crystal	symmetry	case	theory	remark	result
BaMg2Ni3	P4/mmm	-	PBEsol	-	cell volume per atom 17.0 A^3/atom
BaCu2AlS4	I-42m	-	SevenNet-0 (machine-learned potential)	-	bulk modulus B_0 52 GPa
Mo3PtB4	Pmmm	-	rSCAN	-	reflectance R at λ = 589 nm 60.44 %; n(589 nm) 3.188; absorption index k at 589 nm 3.833; n(193 nm) 2.115; absorption index k at 193 nm 2.287
KLiNb2Se6	R3	-	r2SCAN	-	computed E_g 1.03 eV
NaCd2InS4	I-42m	-	r2SCAN	-	hole effective mass m_h* harmonically averaged over directions 0.529 m_e
Ni4SnSb	P4mm	-	PBEsol	-	cell volume per atom 14.0 A^3/atom
Be3HgS4	P-43m	constrained to the Be3HgSe4 lattice	HSE06	-	m_e* 0.21 m_e
TiPtPb	F-43m	on the lattice of HfPtPb	vdW-DF3-opt2	-	bulk modulus B_0 92 GPa
ZrPdAg	I4mm	-	MACE-MPA-0 (machine-learned potential)	-	G_VRH 48.14 GPa; VRH Young's modulus 129.1 GPa; second-order elastic constant C11 154.2 GPa; second-order elastic constant C12 129.4 GPa; second-order elastic constant C13 99.07 GPa; second-order elastic constant C33 267.7 GPa
SnCl2F	I4/mmm	under 2 GPa	GLLB-SC	doubtful	hole effective mass m_h* harmonically averaged over directions 0.525 m_e
Pt4Co4Ga	I4/mmm	-	MACE-MPA-0 (machine-learned potential)	-	formation energy per atom -0.17 eV/atom
FeSeO	P2_1/c	-	HSE06	-	cell volume per atom 12.1 A^3/atom